formula & symmetry & system & theory & emission bandwidth at room temperature for electron capture by a center of charge 0 [eV] \\
\hline
yttrium orthosilicate & P2$_1$/c & N$_{O}$ defect, site 4e at 0.29 0.07 0.34 & r2SCAN with HSE06 band edges & 0.76 \\